Formula & System & Method & Quadrupole coupling eQVzz/h of ⁷⁵As [MHz] & Net spin on the atom (in its Voronoi cell) [electrons] \\
\hline
ZB GaAs & point defect W_i, charge +3, spin 3/2, about Td symmetry, nucleus: As with 4 Ga at 2.44 to 2.45 Å, 8.52 Å from the atom with the most spin, mean of 12 alike & PBEsol on HSE06 geometries & 9.01 & 0.004 \\